crystal & symmetry & case & method & remark & core-level Mg 2p binding-energy shift (relative to Mg on Zr's site at charge -2) [eV] \\
\hline
monoclinic zirconium(IV) oxide & No. 14 & Mg_Zr-F_O associate, charge -1, on the O site with 3 Zr at 2.05 to 2.16 Å, atom: Mg with 6 O at 2.02 to 2.51 Å and 1 F at 2.17 Å, part of the defect & HSE06 ΔSCF on r2SCAN geometries & such values missed their lab check, which had only other elements; the frozen core may make Mg's shifts 10 to 20% too large & 0.42 \\